{"compound": "W7ReC8", "space_group": "P-6m2", "system": "partner: Ni(001)", "method": "r2SCAN meta-GGA", "work of adhesion to Ni(001) by r2SCAN [J/m²]": 4.81}
{"compound": "C (carbon)", "space_group": "#227", "method": "r2SCAN meta-GGA", "work of adhesion to Ni(001) by r2SCAN [J/m²]": 3.73, "energy of the interface with Ni(001) by r2SCAN [J/m²]": 4.02, "wetting ratio with Ni(001) by r2SCAN": 0.73}